Computed values

Formula	System	Method	Remark	Result
the gas-phase ligand exchange ReCl5 + Zn(C2H5)2 → Re(C2H5)Cl4 + Zn(C2H5)Cl	-	ωB97M-V//ωB97X-D3(BJ) (ωB97X-V for some structures)	-	transmission coefficient κ (Eckart tunneling, highest TS, 100 °C) 1; transmission coefficient κ (Eckart tunneling, highest TS, 200 °C) 1; transmission coefficient κ (Eckart tunneling, highest TS, 300 °C) 1; transmission coefficient κ (Eckart tunneling, highest TS, 400 °C) 1
a-InGaO (In:Ga = 1:1)	Ga atom (bonded to 4 O; 2.80 Å from the defect) at an O vacancy (charge +2; the missing O was bonded to 1 In and 2 Ga; nearest metals In at 2.2 Å, Ga at 2.4 Å, Ga at 2.8 Å, In at 2.9 Å and In at 3.4 Å)	LAK on r²SCAN geometries	such values missed their lab check; a learned potential made the glass; includes a lasting rearrangement of the glass	C_Q (e²qQ/h) of ⁷¹Ga 19.7 MHz
H transfer from adsorbed CH3CH2CH2C to the Si/Ti-terminated C54-TiSi2(131) surface (unit cell with a < b < c) to give CH3CH2CHC* and H*	-	rev-vdW-DF2	this method missed its lab check	activation energy from the adsorbed reactant 0.69 eV
Hf(NH3)I2* fragmentation step giving HfI2* + NH3* on a HfN(100) slab with an Hf/N mixed termination	-	harmonic transition-state theory on optB88-vdW//rev-vdW-DF2	the same calculation in rev-vdW-DF2 missed its lab check on barriers	base-10 logarithm of the forward reaction rate constant in s⁻¹ at 200 °C 6.5; base-10 logarithm of the forward reaction rate constant in s⁻¹ at 300 °C 7.6; base-10 logarithm of the forward reaction rate constant in s⁻¹ at 400 °C 8.4; log10 of the backward rate constant in site⁻¹ s⁻¹ at 300 °C and unit coverages 5.9
tellurobismuthite (Bi2Te3)	substitutional scandium on the bismuth site	HSE06	-	d_min(Sc–Te), q = 0 2.95 Å; displacement of Sc from the lattice site in charge state 0 0.23 Å
gaseous SiH(NEt2)2	name: bis(diethylamido)hydridosilicon	G0W0@ωB97X-D3(BJ)//ωB97X-D3(BJ)	not checked against measurements	IE of occupied level 13, numbered from the top with degenerate levels merged 14.0 eV; IE of occupied level 14, numbered from the top with degenerate levels merged 14.4 eV; IE of occupied level 15, numbered from the top with degenerate levels merged 14.4 eV; IE of occupied level 16, numbered from the top with degenerate levels merged 14.7 eV; IE of occupied level 17, numbered from the top with degenerate levels merged 15.2 eV; IE of occupied level 18, numbered from the top with degenerate levels merged 16.0 eV
3C-SiC (F-43m) with Zn on 6.25% of the C sites (3.0×10²¹ cm⁻³)	periodic array of neutral dopants, at the undoped r2SCAN lattice, no spin-orbit coupling	r2SCAN	not checked against measurements; the valence band edge is ill-defined	mean energy of the minority-spin Zn p level in the conduction band (above the valence band edge) 1.95 eV; bottom of the minority-spin Zn p level in the conduction band (above the valence band edge) 1.77 eV; top of the minority-spin Zn p level in the conduction band (above the valence band edge) 2.22 eV; filling of the minority-spin Zn p level in the conduction band 0.0 %; share on Zn of the minority-spin Zn p level in the conduction band 27 %
Mn at the (20-21)[1-210] symmetric tilt grain boundary in hcp Ru	one solute atom per 0.72 nm²	PBEsol	the same calculation in r2SCAN missed its lab check	solute binding energy at the most stable site relative to a substitutional site in bulk Ru, negative if bound -0.04 eV